Computed values

Q: What does r2SCAN+rVV10 give for the reaction Mg-O + H2O → Mg-OH + H-O of one molecule with one Mg-O bond in glassy MgSiO$_{3}$ (at one 1.97 Å bond picked for a low transition state and for a low product, with the attacked Mg bonded to 4 O, and the leaving O to 1 Si and 2 Mg at angles of 91° and 141° to the bond, at the transition state) (remark: a learned potential made the glass; other bonds change too; the attacked bond doesn't fully break; a higher saddle may lie on the way)?
A: The Mg···O separation of the attacked centre and the leaving atom is 2.02 Å, the interatomic distance from the attacked Mg center to the O of the reacting molecule is 2.04 Å, the distance between the O of the molecule and the transferred H is 1.45 Å and the distance d(O–H) between the leaving and transferred atoms is 1.09 Å.

Q: What does r2SCAN+rVV10 give for the reaction Mg-O + H2O → Mg-OH + H-O of one molecule with one Mg-O bond in glassy CaMgSi$_{2}$O$_{6}$ (at one 1.97 Å bond picked as typical, with the attacked Mg bonded to 6 O, and the leaving O to 1 Si, 1 Mg and 1 Ca at angles of 101° and 129° to the bond, in the product) (remark: a learned potential made the glass; other bonds change too; the attacked bond doesn't fully break)?
A: The Mg···O separation of the attacked centre and the leaving atom is 2.11 Å, the interatomic distance from the attacked Mg center to the O of the reacting molecule is 1.95 Å, the distance between the O of the molecule and the transferred H is 2.69 Å and the distance d(O–H) between the leaving and transferred atoms is 0.99 Å.

Q: What does r2SCAN+rVV10 give for the reaction Mg-O + H2O → Mg-OH + H-O of one molecule with one Mg-O bond in glassy MgAl$_{2}$O$_{4}$ (at one 2.08 Å bond picked as typical, with the attacked Mg bonded to 5 O, and the leaving O to 1 Al and 3 Mg at angles of 89°, 109° and 128° to the bond, in the product) (remark: a learned potential made the glass; other bonds change too)?
A: The Mg···O separation of the attacked centre and the leaving atom is 3.40 Å, the interatomic distance from the attacked Mg center to the O of the reacting molecule is 2.01 Å, the distance between the O of the molecule and the transferred H is 3.41 Å and the distance d(O–H) between the leaving and transferred atoms is 0.98 Å.